compound, space group, system, method, result
N3YZr2, "I4/mmm, No. 139", Pb at infinite dilution, DFT (r2SCAN), dissolution energy of lead 3.46 eV; solution enthalpy ΔH_sol of Pb at the solid solubility limit 3.46 eV; ΔV_rel(Pb) 10.9 Å^3
CrB-type ScSi, -, (111) surface, DFT (r2SCAN), E_vac − EF 4.10 eV